| crystal | space group | system | functional | remark | result | experiment |
|---|---|---|---|---|---|---|
| Mo2WFe3Ge2 | #25 | - | PBEsol | doubtful: it includes the strain energy of another functional's geometry | formation energy 0.07 eV per atom | - |
| ZrSnSe4 | - | 2D sheet | PBE | - | work function 5.90 eV | - |
| NiAl | - | (110)-cut slab, about 12 Å thick, with tin in place of the outermost aluminum | PBEsol | - | mean distance to the nearest neighbour 2.464 Å; height between the outermost atoms 11.05 Å; distance from a replaced site to the nearest atom of the rest of the film 2.547 Å | - |
| Ge3Si3N8 | P-6 | neutral H interstitial, 28-atom cell | r²SCAN | - | computed widest gap near the Fermi level 2.599 eV; computed gap between filled and empty levels 0.000 eV | - |
| KNaTeO3 | #143 | - | MS2 | doubtful: it includes the strain energy of another functional's geometry | formation energy -1.59 eV per atom | - |
| HfTaC2 | #166 | substitutional W on the Ta site, dopant: W, 25% | PBE | - | density of states within about 0.4 eV of the Fermi level 0.289 states/eV per atom | - |
| CdAl4 | #166 | - | PBEsol | - | lattice constant a 2.879 Å; lattice constant c 36.32 Å | - |
| Cd4Se3S | #221 | substitutional In on the Cd site (next to 6 Se), dopant: In, 6.25% | r²SCAN | - | lattice constant a 5.642 Å; mean distance from the doped site to its 6 nearest neighbours 2.777 Å; change in volume per atom 0.288 % | - |
| (11-20)-oriented α-NaAlO2 surface | - | d_slab = 4.3 Å | PBEsol+D3(BJ) | - | electron affinity 2.29 eV | - |
| Cd4SeTe3 | Pm | Al substituting for Cd (site 2 of 4), 1 in 16 | r²SCAN | - | lattice constant a 7.438 Å; lattice constant b 4.574 Å; lattice constant c 7.887 Å; mean distance from the doped site to its 4 nearest neighbours 2.581 Å; change in volume per atom -0.142 % | - |
| (001)-oriented ZrTa2C3 surface | #71 | d_slab = 19.3 Å | PBE | - | work function 4.22 eV | - |
| HfGeO4 | Cmmm | neutral Hf vacancy, under -0.8% of biaxial strain in the (010) plane (on the ordered crystal's own axes), 24-atom cell, from the pure elements | MACE-MPA-0 (machine-learned potential) | - | formation energy 14.97 eV | - |
| Nb4Co4Sn3Pb | #215 | substitutional Bi on the Sn site, 1/6 substitution | MACE-MPA-0 (machine-learned potential) | - | substitution energy 0.93 eV | - |
| MnFeNi2 | #123 | - | PBEsol | - | density of states within about 0.2 eV of the Fermi level 0.760 states/eV per atom; mean Fermi velocity 3.666 10⁵ m/s; spin polarisation near the Fermi level -43.00 %; largest spin moment on one atom 3.337 μB | - |
| (010)-oriented InGa2P3 surface | #44 | d_slab = 5.9 Å | PET-OMAD-S (machine-learned potential) | - | surface energy 0.85 J/m² | - |
| (010)-oriented SnGeSeTe surface | #160 | d_slab = 6.3 Å | optB88-vdW | - | electron affinity 4.37 eV | - |
| AuCu3-type MgPd3 | - | - | PBE | doubtful: it includes the strain energy of another functional's geometry | formation energy -0.36 eV per atom | - |
| Ge5Si | #8 | neutral H interstitial defect, 30-atom cell, Ge-rich growth conditions | PET-OMat-S (machine-learned potential) | - | formation energy 1.05 eV | - |
| (001)-oriented SrMgO2 surface | #62 | d_slab = 10.8 Å | PBEsol | - | ionization energy 5.60 eV | - |
| HfPtS4 | #12 | neutral Pt vacancy, 36-atom supercell, referenced to the pure elements | MACE-MPA-0+D3(BJ) (machine-learned potential) | - | formation energy 2.80 eV | - |
| VSnS2Se2 | Pm | - | PBE+D3(BJ) | - | mean spacing of the layers 5.700 Å | - |
| CuRh2Se4 | I41/amd | neutral Se vacancy, 28-atom cell | AM05 | - | density of states within about 0.4 eV of the Fermi level 0.443 states/eV per atom | - |
| IrPt3 | #123 | - | optB88-vdW | - | density of states within about 0.2 eV of the Fermi level 1.678 states/eV per atom | - |
| (110)-oriented Pd2LiBi surface | #123 | d_slab = 9.7 Å | PBEsol | - | mean distance to the nearest neighbour 2.685 Å; distance between the film's outermost nuclei 8.014 Å; shortest distance between two atoms 2.630 Å | - |
| (10-10)-oriented 4H-Ge surface | - | 6.9 Å thick hydrogen-passivated film | PBEsol | - | ionization energy 4.49 eV | - |
| HfZrTi2Si3Ge | #6 | - | WC | - | volume 16.2 Å³ per atom | - |
| RbNaH2O2 | Pm | - | LDA | - | volume 14.2 Å³ per atom | - |
| Al2AsSb | #31 | - | rSCAN | doubtful: it includes the strain energy of another functional's geometry | formation energy -0.44 eV per atom | - |
| BaSrTi2O6 | #107 | substitutional Sb on the Ti site, 1/6 substitution | PBE | doubtful | lattice constant c 8.043 Å; change in volume per atom 0.447 % | - |
| (001)-oriented NiSb2 surface | #58 | d_slab = 7.8 Å | PBE | - | mean distance to the nearest neighbour 2.485 Å; distance between the film's outermost nuclei 5.760 Å; shortest distance between two atoms 2.462 Å | - |
| TiO2 | Pnma | (010) surface, 7.5 Å film | PBE | - | electron affinity 4.44 eV | TiO2 (phase not stated): electron affinity = 3.9 eV |
| ZnO | - | (10-10)-cut slab, about 11 Å thick, with magnesium in place of the outermost zinc | PBE | - | electron affinity 3.91 eV | - |